{"compound": "AlSiTe3", "space_group": "P-31m", "method": "r²SCAN and r²SCAN+rVV10", "electronic permittivity": 9.50, "ionic permittivity": 3.79, "refractive index": 3.08, "birefringence": 0.819, "reflectance below the gap": 0.260, "electronic polarisability [Å³ per formula unit]": 25.7}
{"compound": "Cs2Pd3Se4", "space_group": "Fmmm", "method": "r²SCAN and r²SCAN+rVV10", "electronic permittivity": 6.82, "ionic permittivity": 2.42, "refractive index": 2.61, "birefringence": 0.508, "reflectance below the gap": 0.199, "electronic polarisability [Å³ per formula unit]": 40.0}